First-principles data

We ran PBEsol ΔSCF on r2SCAN geometries on a $\mathrm{C_{N}}$-$\mathrm{Ga_{Al}}$ pair in AlN (charge -1, atom: Al with 1 C at 1.89 Å and 3 N at 1.91 to 1.92 Å, 1.9 Å from the defect) (remark: such values missed their lab check, which had only other elements) and found that its core-level Al 2p binding-energy shift (relative to the perfect crystal) is -1.21 eV.